First-principles data

According to BEEF-vdW, Ru2FePd5 [I4/mmm, tetragonal] (remark: not the ground state) has a density of states within about 0.2 eV of the Fermi energy of 1.406 states/eV per atom, a DOS spin polarization near EF of -5.91 % and a maximum site-projected spin moment of 3.287 μ_B.